Simulation summary

the reaction Ru(tmm)(CO)3* → Ru(CH2C(CH)CH2)(CO)3* + H* on Ru(0001) precovered with 10.1 H per nm², 1.59 nm² cell, tmm: trimethylenemethane
functional: rev-vdW-DF2
remark: this method missed its lab check on clean surfaces' barriers; an adsorbed state may be short-lived; the search may have missed a lower arrangement of the layer
activation barrier relative to the adsorbed reactant: 0.21 eV